(001)-oriented RbAuCdS2 surface in Pcca, slab thickness = 3.5 Å
functional: r2SCAN
valence band maximum below the vacuum level: 5.07 eV

CuAuO2 in P63/mmc
functional: PBEsol+DMFT
long-time d-shell moment in the paramagnet (maximum over sites): 0.676 μ_B
largest equal-time local magnetic moment of any d shell: 0.972 μ_B

TaNbPd in P4/nmm, (100) surface, 8.2 Å film
functional: r2SCAN
N(E) within ~0.2 eV of EF: 0.870 states/eV per atom

HfRhPtAl in I-4m2, silicon atom occupying an aluminum lattice site, 1 out of 8
functional: PET-OMat-S (machine-learned potential)
ΔE_sub: 0.79 eV

Mg4B15Ge in P1, near pair
functional: r2SCAN
shortest Ge–Ge distance: 2.395 angstrom

(110)-oriented RuRhAlSi surface in F-43m, slab thickness = 4.2 Å
functional: HSE06
remark: doubtful
N(E) within ~0.2 eV of EF: 0.395 states/eV per atom

(100)-oriented Zr2Si surface in I4/mmm, slab thickness = 3.9 Å
functional: HSE06
remark: doubtful: it includes the strain energy of another functional's geometry
surface formation energy: 1.90 J/m²

YZr5In6 in Immm
functional: r2SCAN
ΔEf: -0.44 eV/atom

LaAuS2 in R-3m
functional: N12-SX
calculated lowest direct bandgap: 3.616 eV

HfAgZn14 in Amm2, neutral Zn vacancy (next to 14 Zn), 32-atom cell
functional: optB88-vdW
N(E) within ~0.4 eV of EF: 0.299 states/eV per atom

β-Na2ThF6
functional: HSE06
calculated electronic band gap: 9.02 eV

CdZn2STe2 in P3m1, chlorine atom occupying a sulfur lattice site, 1 out of 9
functional: LMBJ
calculated widest gap in the density of states around EF: 1.837 eV
calculated ε(lowest unoccupied) − ε(highest occupied): 0.000 eV

MgZnHg2STe3 in Pm
functional: PBEsol
shear modulus (VRH average): 15.27 GPa
isotropic Young's modulus in the Voigt–Reuss–Hill (VRH) scheme: 41.03 GPa
maximum zone-centre vibrational frequency of the computational cell: 325.3 cm-1
MgZn3STe3–MgHg3STe3 mixing energy (Pm endmembers as reference): 2.400 meV/atom
Voigt-Reuss-Hill Poisson ratio ν_VRH: 0.343
polycrystalline P-wave velocity: 3.189 km/s

(100)-oriented Rh3Sn4 surface in C2/m, slab thickness = 18.8 Å
functional: SCAN+rVV10
work function: 4.32 eV

RbNaTlBi in R3m
functional: LDA
calculated lowest direct bandgap: 0.735 eV

(11-20)-oriented IrPd2Sn4 surface in R-3m, slab thickness = 10.5 Å
functional: r2SCAN
mean nearest-neighbor separation: 2.646 angstrom
film thickness (nucleus to nucleus): 8.907 angstrom
shortest interatomic distance: 2.608 angstrom

(100)-oriented Zr5Ru surface in C2/m, slab thickness = 5.1 Å
functional: HSE06
work function: 3.52 eV

Zr5S8 in R-3m
functional: r2SCAN
cell parameter a: 7.283 angstrom
lattice constant c: 17.94 angstrom

Rb2NaIrCl6 in P-3m1
functional: HSE06
volume per atom: 29.9 Å³/atom

Rb3OI in P6_3/mmc, neutral missing iodine atom, supercell of 30 atoms
functional: WC
remark: doubtful: the moment doesn't fit the electron count, so bands are partly filled on this k-mesh
net spin magnetic moment per cell: 0.750 μ_B
largest on-site spin moment: 0.003 μ_B

Si7C3 in I-4m2, neutral missing silicon atom (site 3 of 4), 50-atom host supercell, C-rich regime
functional: LDA
remark: doubtful: it includes the strain energy of another functional's geometry
formation enthalpy: -2.64 eV

Ca2Pt7ZnP3 in I-4m2, neutral missing platinum atom (site 1 of 4), supercell of 26 atoms
functional: r2SCAN
avg. 1NN radial relaxation around the defect (+ outward, − inward): -0.025 angstrom
max. displacement of host atoms: 0.072 angstrom

TiSnS2Se2 in P-3m1, neutral missing titanium atom, supercell of 54 atoms
functional: HSE06+D3(BJ)
calculated widest gap in the density of states around EF: 0.846 eV
calculated ε(lowest unoccupied) − ε(highest occupied): 0.000 eV

MnCoFe2Pd6Ni6 in I4mm
functional: PBEsol
N(E) within ~0.4 eV of EF: 1.032 states/eV per atom
spin polarization near EF: -54.41 %
largest on-site spin moment: 3.427 μ_B
MnFePd3Ni3–CoFePd3Ni3 mixing energy (P4mm endmembers as reference): -0.545 meV/atom

BaPdIn in C2/m
functional: PBEsol
volume per atom: 27.8 Å³/atom

IrCu3 in R-3m
functional: r2SCAN
volume per atom: 12.4 Å³/atom

MgAg2SnTe4 in I-4, gallium atom occupying a tin lattice site, 1 out of 5
functional: LDA
remark: doubtful: it includes the strain energy of another functional's geometry
ΔE_sub: -0.28 eV

(001)-oriented K2TlCl3 surface in Immm, slab thickness = 13.3 Å
functional: r2SCAN
electron affinity (EA): 0.94 eV

FrPbF3 in R3c, neutral F vacancy, 30-atom cell
functional: TASK
net spin magnetic moment per cell: 1.005 μ_B
largest on-site spin moment: 0.277 μ_B

rock-salt ThN in Fm-3m
functional: LDA (VWN)
N(E) within ~0.2 eV of EF: 0.495 states/eV per atom
average band velocity magnitude at EF: 6.998 10⁵ m/s

CaPd4In2 in P4_2/mnm
functional: TASK
N(E) within ~0.4 eV of EF: 0.414 states/eV per atom

(010)-oriented AcBr2I surface in Cmcm, slab thickness = 12.2 Å
functional: HISS
electron affinity (EA): 3.22 eV